DFT results

mTASK run on BeMg3S4 (space group I-42m, tetragonal) finished: average electron effective mass = 0.43 m₀
r²SCAN run on BeCd6Te7 (space group R3, rhombohedral) finished: average electron effective mass = 0.11 m₀
r2SCAN+D3(BJ) run on AtCN (space group R3m, rhombohedral), on the lattice of CIN (remark: doubtful) finished: average electron effective mass = 0.89 m₀
rVV10 run on C5H4N2O2 (space group P21/m, monoclinic), -3% uniaxial strain along [010] (remark: doubtful) finished: average electron effective mass = 3.03 m₀
r²SCAN run on NbO4Rb3 (space group I-42m, tetragonal), +4.5% biaxial strain in the (100) plane finished: average electron effective mass = 0.60 m₀
GGA-PBEsol run on B6As5Sb (space group Pm), -1% biaxial strain in the (100) plane finished: average electron effective mass = 0.30 m₀
HSE run on Li10O9Zn4 (space group P42/nmc, tetragonal), +1% biaxial strain in the (001) plane finished: average electron effective mass = 0.52 m₀
MS2 run on AlCdPTe (space group R3m, rhombohedral) finished: average electron effective mass = 0.15 m₀
HSE06+D3(BJ) run on C4H9NO2Se (space group P-1, triclinic), +0.5% uniaxial strain along [010] (remark: doubtful) finished: average electron effective mass = 1.91 m₀
HSE06+D3(BJ) run on C2H2N6O4 (space group P21/c, monoclinic), at 4 GPa finished: average electron effective mass = 4.70 m₀
r²SCAN run on BeCd3S4 (space group I-42m, tetragonal), +2% uniaxial strain along [110], other dimensions held finished: average electron effective mass = 0.20 m₀
GGA-PBEsol run on KRhSe2 (space group R-3m), +1% uniaxial strain along [0001] finished: average electron effective mass = 0.28 m₀
r²SCAN run on Cd2CuGaTe4 (space group Pmn21, orthorhombic) finished: average electron effective mass = 0.08 m₀
r²SCAN run on molybdenum trisulphide (space group P63, hexagonal) (remark: doubtful) finished: average electron effective mass = 0.78 m₀
r²SCAN run on CoF6Mn (space group R-3, rhombohedral) finished: average electron effective mass = 4.35 m₀
r²SCAN run on S2SnSr (space group R-3m, rhombohedral) finished: average electron effective mass = 0.29 m₀